Simulation summary

RPBE on r²SCAN+rVV10 geometries predicts that a shorted capacitor of polar (Pca21) Hf0.5Zr0.5O2 (001) between W(110) electrodes (8 cation planes thick, ordered alloy, bcc W strained to fit the film, abrupt single-domain model, polarization counted from cubic fluorite, with 1 O removed for each outermost cation at its top interface, at the bottom electrode) (remark: the same calculation in r2SCAN+rVV10 missed its lab check; includes any change in the interface's bonding) has a ferroelectric modulation of the electron barrier height (polarisation away from minus towards the electrode) of -0.65 eV.

r²SCAN+rVV10 predicts that the short-circuited Mo(110)/Pca2_1-Hf$_{0.5}$Zr$_{0.5}$O$_{2}$(001)/Mo(110) heterostructure (8 cation planes thick, ordered alloy, bcc Mo strained to fit the film, abrupt single-domain model, polarization counted from cubic fluorite, with 1 O added for each outermost cation at its top interface, at the top electrode) (remark: this method missed its lab check; includes any change in the interface's bonding) has a ferroelectric modulation of the electron barrier height (polarisation away from minus towards the electrode) of 0.34 eV and an effective electrode screening length (λ$_{eff}$) of 0.029 Å.